DFT results

rSCAN run on TaNbN2 [P3m1] finished: density of states N(E) averaged over approximately EF ± 0.2 eV = 0.231 states/eV per atom
PBEsol run on MoSnO₅ [Amm2], at 10 GPa (remark: doubtful) finished: density of states N(E) averaged over approximately EF ± 0.2 eV = 0.133 states/eV per atom
rSCAN run on NiSi2 [Fm-3m], -1.5% uniaxial strain along [001] finished: density of states N(E) averaged over approximately EF ± 0.2 eV = 0.270 states/eV per atom, ⟨vF⟩ = 7.116 10⁵ m/s
PBE run on SnCdTi₄C₂ [P6̄m2], +2.4% biaxial strain in the (0001) plane finished: density of states N(E) averaged over approximately EF ± 0.2 eV = 0.425 states/eV per atom
PW91 run on Hf₄C₃N [Pm3̄m] finished: density of states N(E) averaged over approximately EF ± 0.2 eV = 0.172 states/eV per atom
optB86b-vdW run on NbLiS₃ [R3c], at 16 GPa (remark: doubtful) finished: density of states N(E) averaged over approximately EF ± 0.2 eV = 0.066 states/eV per atom
r2SCAN run on VZr₂HfN₄ [C2/m] finished: density of states N(E) averaged over approximately EF ± 0.2 eV = 0.204 states/eV per atom, DOS spin polarization near EF = -39.48 %, highest spin moment of any atom = 1.979 μB
PBE+D3(BJ) run on VCrS₄ [P6̄m2], +0.75% biaxial strain in the (0001) plane finished: density of states N(E) averaged over approximately EF ± 0.2 eV = 0.352 states/eV per atom, DOS spin polarization near EF = -26.37 %, highest spin moment of any atom = 0.595 μB, strain energy Es = 1.020 meV per atom, average in-plane stress (tensile positive) = 1.692 GPa
PBE run on MnNiB2P2 [Pm] finished: density of states N(E) averaged over approximately EF ± 0.2 eV = 0.320 states/eV per atom, DOS spin polarization near EF = -10.03 %, highest spin moment of any atom = 1.941 μB
PBE+D3(BJ) run on NbWS₂Se₂ [P3m1], -1.5% biaxial strain in the (0001) plane finished: density of states N(E) averaged over approximately EF ± 0.2 eV = 0.458 states/eV per atom, strain energy Es = 7.070 meV per atom, average in-plane stress (tensile positive) = -3.727 GPa
rev-vdW-DF2 run on monoclinic tungsten diphosphide, +1.6% uniaxial strain along [010], other dimensions held finished: density of states N(E) averaged over approximately EF ± 0.2 eV = 0.326 states/eV per atom, strain energy Es = 3.580 meV per atom, σ_uniaxial (tensile > 0) = 4.609 GPa
r2SCAN run on NbFeCa₂O₆ [P4/mmm] finished: density of states N(E) averaged over approximately EF ± 0.2 eV = 0.134 states/eV per atom, DOS spin polarization near EF = -34.43 %, highest spin moment of any atom = 4.009 μB
PBEsol run on RuCoNi2Al5 [Pmm2], at 4 GPa finished: density of states N(E) averaged over approximately EF ± 0.2 eV = 0.790 states/eV per atom, DOS spin polarization near EF = -14.72 %
WC run on Pt₄ZrY [F4̄3m], at 15 GPa finished: density of states N(E) averaged over approximately EF ± 0.2 eV = 0.571 states/eV per atom
LAK run on Pd2Ni2GeSi3 [Pm], -1% biaxial strain in the (001) plane finished: density of states N(E) averaged over approximately EF ± 0.2 eV = 0.321 states/eV per atom
PBEsol run on TaMoN2 [P-3m1] finished: density of states N(E) averaged over approximately EF ± 0.2 eV = 0.386 states/eV per atom, ⟨vF⟩ = 6.290 10⁵ m/s